Simulation summary

rhombohedral YTaRu3OsSn2 in R3m / DFT (r2SCAN) / calculated band-gap energy 0.0 eV
BaZrPo3 in Pnma / hybrid DFT (HSE06) (remark: without spin-orbit coupling) / calculated band-gap energy 0.2 eV
cubic RbBaHgAs in F-43m / r2SCAN+rVV10 / calculated band-gap energy 0.9 eV
rhombohedral ScTa2N3 in R-3m / DFT (r2SCAN) / calculated band-gap energy 0.0 eV
tetragonal Li3La2BiTe2O12 in I4122 / hybrid DFT (HSE06) / calculated band-gap energy 4.7 eV
tetragonal Ge3SiS8 in P-4m2 / hybrid DFT (HSE06) / calculated band-gap energy 2.4 eV
rhombohedral PoTe3O12 in R-3 / hybrid DFT (HSE06) / calculated band-gap energy 2.1 eV
monoclinic Pb2Bi2O7 in Cc / hybrid DFT (HSE06) / calculated band-gap energy 1.5 eV
hexagonal FeN (iron mononitride) in P63mc / hybrid DFT (HSE06) / calculated band-gap energy 2.1 eV
cubic perovskite CaCoH3 / DFT (r2SCAN) / calculated band-gap energy 2.0 eV
corundum-type Mg4Nb2O9 / hybrid DFT (HSE06) / calculated band-gap energy 5.4 eV
W4Re3Ru in Im-3m / hybrid DFT (HSE06) / calculated band-gap energy 0.0 eV
rhombohedral InSnGeAs in R3m / hybrid DFT (HSE06) (remark: without spin-orbit coupling) / calculated band-gap energy 0.2 eV
hexagonal NbSe2 (niobium diselenide) in P63/mmc / DFT-PBEsol / calculated band-gap energy 0.0 eV [lab value: band gap = 0 eV (2H, a metal, no gap)]
orthorhombic ScGaAs2 in Pmc21 / an optimally tuned hybrid with spin-orbit coupling / calculated band-gap energy 1.4 eV
NaYCd2S4 in P-3m1 / hybrid DFT (HSE06) / calculated band-gap energy 2.9 eV
tetragonal MgZnTe2 in I-42d / DFT (r2SCAN) / calculated band-gap energy 2.4 eV
Be4SeO7 in F-43m / G0W0 with spin-orbit coupling / calculated band-gap energy 3.0 eV
trigonal TeSe2 in P-3 / hybrid DFT (HSE06) / calculated band-gap energy 0.8 eV
CaGa2AlON3 in P63mc / DFT (r2SCAN) / calculated band-gap energy 3.0 eV
rhombohedral SrHfS3 (strontium hafnium sulfide) in R-3 / hybrid DFT (HSE06) / calculated band-gap energy 3.4 eV
orthorhombic TaNbMoSi6 in C222 / DFT (r2SCAN) / calculated band-gap energy 0.0 eV
monoclinic Ga2Al4Sb3As3 in C2 / hybrid DFT (HSE06) / calculated band-gap energy 1.6 eV
monoclinic Mg2HgZnSb4 in P21 / hybrid DFT (HSE06) / calculated band-gap energy 0.5 eV
pyrite-type magnesium ditelluride / hybrid DFT (HSE06) / calculated band-gap energy 1.9 eV
monoclinic CsKSb2S4 in C2 / r2SCAN+rVV10 / calculated band-gap energy 1.9 eV
AgCuIn2S4 in R3m / TASK / calculated band-gap energy 0.5 eV
rhombohedral Cu3TaTe3Se in R3m / hybrid DFT (HSE06) / calculated band-gap energy 1.7 eV
tetragonal Ga2SiTe in I-42d / HSE06+D3 / calculated band-gap energy 1.4 eV
rhombohedral (SF3)(BF4) (trifluorosulfonium tetrafluoroborate) in R3 / HSEsol / calculated band-gap energy 8.0 eV
hexagonal MgAl2P2S in P63mc / hybrid DFT (HSE06) / calculated band-gap energy 2.9 eV
cubic MgCuBe4 in F-43m / DFT-PBEsol / calculated band-gap energy 0.0 eV